Mo diffusion along the coincidence interface of Ru(0001) with Ta-terminated WC-type TaN(0001) (matched at 16:13 surface cells, rotated by 13.9°, TaN strained by 2.2% and 2.2%) was studied in DFT-r2SCAN (remark: this method missed its lab check; an idealized interface; metastable, as the host can rebuild around the defect), where its energy of the Mo_Ru–v_Ru pair above the most favourable Mo configuration there equals 1.38 eV.